Computed values

formula, symmetry, case, theory, remark, result
Hf2TaMn3, P-3m1, "double counting: fixed, bands: r2scan, kelvin: 600", "r²SCAN+DMFT at 600 K with a fixed double counting, paramagnetic, with an assumed rate for phonons", with mostly assumed scattering, DMFT resistivity at 600 K 24 μΩ·cm; paramagnetic DMFT Seebeck coefficient at 600 K -1 μV/K
Mn14FeGa, Cmmm, -, "r²SCAN+DMFT at 600 K with a fixed double counting, paramagnetic, with an assumed rate for phonons", -, DMFT resistivity at 600 K 131 μΩ·cm; Seebeck coefficient S at T = 600 K from dynamical mean-field theory -4.3 μV/K
FeCoP, Pnma, -, "r²SCAN+DMFT at 600 K with a fixed double counting, paramagnetic, with an assumed rate for phonons", -, DMFT resistivity at 600 K 197 μΩ·cm
Mn2FeB2, P4/mbm, -, "r²SCAN+DMFT at 600 K with a fixed double counting, paramagnetic, with an assumed rate for phonons", -, DMFT resistivity at 600 K 88 μΩ·cm